Calculated properties

Calculations on an isolated Y⁰–Pt⁰ atom pair (for the lowest state found, signed by the polarity of the platinum end) with scalar-relativistic r2SCAN yield a dipole moment function μ(R) at R = 0.8 Å of -4.79 D, a dipole moment function μ(R) at R = 0.9 Å of -4.78 D, a dipole moment function μ(R) at R = 1 Å of -5.06 D, a dipole moment function μ(R) at R = 1.1 Å of -5.42 D, a dipole moment function μ(R) at R = 1.2 Å of -5.70 D and a dipole moment function μ(R) at R = 1.3 Å of -5.86 D.
Calculations on gaseous GaCl(OiPr)2 with PBE0-D3(BJ) yield a permanent electric dipole moment of 2.13 D, an energy of the highest-lying occupied molecular orbital of -8.00 eV, a theoretical HOMO-LUMO energy gap of 7.00 eV, a ZPVE of 519.5 kJ/mol, a standard absolute molar entropy, 298 K of 498 J/(mol K) and a harmonic vibrational frequency of the most intense IR band of 1150 1/cm.